DFT results

[MS0] Ge3Te4 (R-3m) (remark: doubtful: it includes the strain energy of another functional's geometry): ΔHf = -0.03 eV per atom
[BEEF-vdW] trigonal CuSn4 (P3_121, #152): ΔHf = 0.07 eV per atom
[OFR2] tetragonal MgAu5P (P4/mmm, #123): ΔHf = -0.12 eV per atom
[SOGGA] tetragonal V7InN2 (P4/mmm, #123) (remark: doubtful: it includes the strain energy of another functional's geometry): ΔHf = -0.58 eV per atom
[RPA@PBEsol] tetragonal Co2NiAl3 (P4/mmm, #123) (remark: doubtful: it includes the strain energy of another functional's geometry): ΔHf = -0.51 eV per atom
[vdW-DF-cx] tetragonal TiMo2SiN2 (P4mm, #99) (remark: doubtful: it includes the strain energy of another functional's geometry): ΔHf = -0.50 eV per atom
[PBEsol] orthorhombic CoTiO3 (cobalt titanate) (Pnma, #62): ΔHf = -2.09 eV per atom; vs experimental value: CoTiO3 (trigonal, R-3): formation enthalpy = -2.503 eV/atom (298 K)
[LDA] tetragonal RuBi4I2 (I4/m, #87) (remark: doubtful: it includes the strain energy of another functional's geometry): ΔHf = -0.33 eV per atom
[LDA] Rb2VI5Br (I4mm) (remark: doubtful: it includes the strain energy of another functional's geometry): ΔHf = -1.41 eV per atom
[HSE06] cubic Ba2TiTaO6 (Fm-3m, #225) (remark: doubtful: it includes the strain energy of another functional's geometry): ΔHf = -3.17 eV per atom
[PET-OMAD-S (machine-learned potential)] hexagonal Sc5Sb3S (P6_3/mcm, #193): ΔHf = -1.24 eV per atom
[PBEsol] Ba2Cu3O5 (Cmmm): ΔHf = -1.50 eV per atom
[r2SCAN] V4Fe4Zn3Cu (I4mm) (remark: doubtful): ΔHf = -0.01 eV per atom
[vdW-DF-cx] tetragonal TaW4 (I4/m, #87): ΔHf = -0.08 eV per atom
[WC] orthorhombic Na2Ge4O9 (Pca2_1, #29) (remark: doubtful: it includes the strain energy of another functional's geometry): ΔHf = -1.64 eV per atom
[PET-OMAD-S (machine-learned potential)] rhombohedral K4BeAsP (R3m, #160): ΔHf = -0.37 eV per atom
[RPA@r2SCAN] rhombohedral BaPb2Ta2O8 (R3m, #160): ΔHf = -2.47 eV per atom
[PBEsol] orthorhombic Fe3PtPdNi7 (Fmmm, #69), Fmmm order with 80% unlike pairs: ΔHf = -0.09 eV per atom
[rev-vdW-DF2] trigonal SnTaMoS6 (P3m1, #156): ΔHf = -0.75 eV per atom
[r2SCAN] 87R-SiC (R3m): ΔHf = -0.36 eV per atom; vs experimental value: SiC (phase not stated): formation enthalpy = -65.3 kJ/mol, or -0.338 eV/atom (298 K)
[PBEsol] tetragonal CaP2O4 (I4/mmm, #139): ΔHf = -1.72 eV per atom
[PBEsol] orthorhombic Pt3Cu2Al (Cmmm, #65): ΔHf = -0.53 eV per atom
[MS0] monoclinic Nb3WPt4Si4 (Pm, #6) (remark: doubtful: it includes the strain energy of another functional's geometry): ΔHf = -0.66 eV per atom
[PET-OMat-S (machine-learned potential)] Sc4Ni (I4/m): ΔHf = -0.17 eV per atom